DFT results

| formula | symmetry | system | theory | ρ [g/cm3] | atomisation energy per atom [eV per atom] |
|---|---|---|---|---|---|
| La1 Na1 O4 Si1 | P21/c, #14 | no spin | r2SCAN | 4.59 | 6.16 |